When a Zn atom (bonded to 4 O; 3.17 Å from the defect) at an O vacancy holding one H (charge +1; as H on metal; the missing O was bonded to 1 In, 1 Ga and 2 Zn; nearest metals Zn at 1.7 Å, Zn at 1.8 Å, Ga at 2.1 Å, In at 3.0 Å and Zn at 3.2 Å) in amorphous InGaZnO₄ generated with a cooling rate of 3 K/ps is calculated with HSE06 on r2SCAN geometries (remark: such values missed their lab check; a learned potential made the glass; includes a lasting rearrangement of the glass), the C_Q(⁶⁷Zn) is 20.1 MHz. We ran r²SCAN on a Zn atom (bonded to 3 O at 1.88 to 1.99 Å) in Ga-Zn-O in the amorphous phase (Ga:Zn at. ratio 1:1) (quenched, defect-free, sample ID 2) (remark: such values missed their lab check; a learned potential made the glass) and found that its C_Q(⁶⁷Zn) is 43.9 MHz and its EFG asymmetry parameter η is 0.55.